hybrid DFT (HSE06) gives Ga2AlB3N2P4 (space group Cm) ((001) plane strained biaxially by +0.75%) a min. optical phonon freq. at Γ (imag. as negative) of 100.4 1/cm.
DFT (r2SCAN) predicts that gupeiite (Fe3Si) (-2.4% uniaxial deformation along [110]) has a min. optical phonon freq. at Γ (imag. as negative) of 234.7 1/cm.